Ca2ThHfO6 [P21/c]
functional: r²SCAN
V/N: 14.2 Å³ per atom

monoclinic NaOH·3H2O [Cm]
functional: r²SCAN
V/N: 8.4 Å³ per atom

rhombohedral CsRb2Ag3P2 [R-3m]
functional: HSEsol
V/N: 28.6 Å³ per atom

orthorhombic LiTcO4 [Cmcm]
functional: r²SCAN
V/N: 13.1 Å³ per atom

hexagonal NaCu2Mo2Cl9 [P-6]
functional: r²SCAN
V/N: 23.6 Å³ per atom

Sr2MgP2 [Cmc21]
functional: r²SCAN
V/N: 26.9 Å³ per atom

triclinic Na3BaMnO5 [P1]
functional: r²SCAN
V/N: 14.1 Å³ per atom

trigonal KBaBiF6 [P3]
functional: HSE06
V/N: 17.0 Å³ per atom